Co4(H2PO3)(H3PO2)(H2PO2)2Cl5·3H2O [P1] was studied in r2SCAN+U+rVV10, where its total magnetic moment per atom equals 0.00 Bohr magnetons per atom.

Ac$_3$SnS$_2$ [Pmma, #51] was studied in r2SCAN, where its total magnetic moment per atom equals 0.00 Bohr magnetons per atom.

ordered In$_{0.5}$Ga$_{1.5}$S$_3$ [Pc, #7] was studied in r2SCAN+rVV10, where its total magnetic moment per atom equals 0.00 Bohr magnetons per atom.

Ir2CuB2 [C2] was studied in r2SCAN, where its total magnetic moment per atom equals 0.00 Bohr magnetons per atom.

SnO(SO$_4$) [P2$_1$2$_1$2$_1$, #19] was studied in HSE06, where its total magnetic moment per atom equals 0.00 Bohr magnetons per atom.

ScAs$_2$I$_9$ [P1, #1] was studied in r2SCAN+rVV10, where its total magnetic moment per atom equals 0.00 Bohr magnetons per atom.

bismuth orthovanadate (BiVO$_4$) [P3$_2$21, #154] was studied in PBEsol, where its total magnetic moment per atom equals 0.00 Bohr magnetons per atom.

Hf$_4$In$_2$C$_3$Sb$_2$ [P$\bar{3}$m1, #164] was studied in r2SCAN+rVV10, where its total magnetic moment per atom equals 0.00 Bohr magnetons per atom.

Within r2SCAN, Ba$_3$MgAu$_5$ [P$\bar{6}$2m, #189] is found to have a total magnetic moment per atom of 0.00 Bohr magnetons per atom.

BaCaN [F$\bar{4}$3m, #216] was studied in r2SCAN+rVV10, where its total magnetic moment per atom equals 0.00 Bohr magnetons per atom.

indium(II) sulfide (InS) [Cm, #8] was studied in PBEsol, where its total magnetic moment per atom equals 0.00 Bohr magnetons per atom.

Within r2SCAN+U+rVV10, NaNi2AlO6 [Pmm2] is found to have a total magnetic moment per atom of 0.00 Bohr magnetons per atom.